First-principles data

* tetragonal ZnPd2LaMg [I-4m2], (100) surface, 6.0 Å slab: HSE06 (remark: doubtful: it includes the strain energy of another functional's geometry) specific surface energy 1.05 J m⁻²
* tetragonal Ag8Au [I4/mmm], (100) surface, 8.6 Å slab: PBEsol specific surface energy 1.19 J m⁻²
* monoclinic ordered CdS0.2Se0.4Te0.4 [Cm], (010) surface, 8.8 Å slab: PBEsol+D3 (remark: doubtful: it includes the strain energy of another functional's geometry) specific surface energy 0.46 J m⁻²
* tetragonal Cu3Pt [I4/mmm], (100) surface, 7.4 Å slab: MEAM (force field) specific surface energy 1.67 J m⁻²